formula  space group  system  functional  remark  result  expt.
galena (lead sulfide)  -  substitutional gold on the lead site (Au_Pb), 6.25% Au doping  DFT-PBE  -  calculated largest Eg near the Fermi energy 0.531 eV; calculated HOMO-LUMO gap 0.000 eV  undoped PbS (Fm-3m): band gap 0.4 eV (bulk)
PbAl5Ba5  P-6m2, no. 187  -  DFT-PBE  -  near-Fermi-level density of states (DOS, window half-width ≈ 0.4 eV) 0.476 states/eV per atom  -
FeNi(110) surface  P4/nmm, no. 129  3.5 Å thick film  DFT-PBE  -  near-Fermi-level density of states (DOS, window half-width ≈ 0.2 eV) 1.241 states/eV per atom; spin polarization ratio near the Fermi energy -73.01 %; max. atomic spin moment ms 2.858 μB  -
Ga3AlAs2Bi2  Cm  (010) surface, 4.3 Å film  DFT-PBE  -  E_vac − E_VBM 4.8 eV  -
InCa(100) surface  I4/mmm, no. 139  7.3 Å thick film  DFT-PBEsol  -  surface energy per unit area 0.9 J/m²  -
In3Al3SbP2As3  P31m  -  DFT-PBEsol  -  length of lattice vector a 7.180 Å; c-axis lattice parameter 6.823 Å  -
Pt2Se3Te  -  neutral Te-on-Pt antisite (next to 3 Se and 3 Te) in a sheet, 24-atom cell  DFT-PBE  -  vertical distance between the top and bottom atoms 9.247 Å; average outward relaxation of the first-neighbor shell around the defect 0.261 Å; maximum displacement of a host atom from its unrelaxed position 0.382 Å  -
Ge2N2O  Cmc21, no. 36  -  hybrid DFT (HSE06)  -  calculated direct gap Eg,dir 4.221 eV  -
rocksalt yttrium bismuthide(001) surface  Fm-3m, no. 225  15.8 Å thick film  DFT-PBE  -  near-Fermi-level density of states (DOS, window half-width ≈ 0.2 eV) 0.144 states/eV per atom  -
InBi2SbTe3Se3  Cm, no. 8  free-standing 2D crystal, 2 ML  r²SCAN+rVV10  doubtful  electron affinity 4.7 eV  -
PtRh(10-10) surface  R-3m, no. 166  5.5 Å thick film  DFT-PBE  doubtful: it includes the strain energy of another functional's geometry  surface energy per unit area 2.0 J/m²  -
Pd3Rb2Se4(010) surface  Fddd, no. 70  5.7 Å thick film  DFT (r2SCAN)  -  ⟨dNN⟩ 2.588 Å; distance between the top and bottom atomic planes of the slab 4.949 Å; shortest interatomic contact 2.359 Å  -
HfGeSnSiO8  I-4m2, no. 119  -  DFT (r2SCAN)  doubtful: the cell and its end members may not have kept one structure  formation energy referenced to the I-4m2 phases of HfGeSi2O8 and HfGeSn2O8 -67.69 meV per atom  -
rock-salt NaCl  Fm-3m  -  DFT-PBEsol  -  G_Hill 15.22 GPa; Young's modulus (Voigt–Reuss–Hill average) 38.16 GPa; single-crystal elastic constant C11 54.89 GPa; single-crystal elastic constant C12 11.32 GPa; single-crystal elastic constant C44 11.93 GPa; maximum zone-centre vibrational frequency of the computational cell 185.9 cm-1  shear modulus 14.7 GPa (polycrystal, 98% dense), Young's modulus 40 GPa (rock salt), C11 48.6 GPa (NaCl type, single crystal), C12 12.3 GPa (adiabatic), C44 12.6 GPa (rock-salt, single crystal, 293 K)
NiCoSi4  P4/mmm, no. 123  substitutional iron on the cobalt site (Fe_Co), 1 of 4 replaced  DFT-PBE  -  substitutional energy 0.4 eV  -
Cs2SiCl2F4  I4/mmm, no. 139  -  SevenNet-l3i5 (machine-learned potential)  doubtful: it relaxed to a cell whose proportions differ from the given one's by over 8%  G_Hill 5.49 GPa; Young's modulus (Voigt–Reuss–Hill average) 14.18 GPa; maximum zone-centre vibrational frequency of the computational cell 711.1 cm-1; formation energy referenced to the Fm-3m phases of Cs2SiF6 and Cs2SiCl6 2.542 meV per atom; Hill-averaged Poisson ratio 0.292; longitudinal acoustic velocity (polycrystalline average) 2.393 km s⁻¹  -
Mg5S4Se(11-20) surface  R3m, no. 160  8.1 Å thick film  DFT (r2SCAN)  -  calculated Eg 3.7 eV  -
Hf2CSn MAX phase  -  substitutional boron on the carbon site (B_C), 1 of 8 replaced  DFT (LDA)  doubtful  near-Fermi-level density of states (DOS, window half-width ≈ 0.4 eV) 0.312 states/eV per atom  -
Pb5Se3Te2(100) surface  C2/m, no. 12  12.7 Å thick film  DFT (LDA)  -  E_vac − E_VBM 5.0 eV  -
mercury telluride (HgTe)  -  thin (110)-oriented layer, around 12 Å in thickness  DFT-PBEsol  -  calculated direct gap Eg,dir 0.367 eV  -
NiCo2Nb  P4/mmm, no. 123  substitutional zirconium on the niobium site (Zr_Nb), 25% Zr doping  DFT (r2SCAN)  doubtful: the average over energy may be far from the value at the Fermi level itself, and can even change the other way  spin polarization ratio near the Fermi energy -68.00 %  -
Si3GeO8  C2, no. 5  -  HSE06@PBE  -  calculated largest Eg near the Fermi energy 6.401 eV; calculated HOMO-LUMO gap 6.401 eV  -
Sn3GeSe8  P2/m, no. 10  -  HSE06@PBE  -  calculated direct gap Eg,dir 0.860 eV  -
ZnHgCdTe3  P1, no. 1  -  DFT-PBEsol  -  volume per atom 32 Å3/atom  -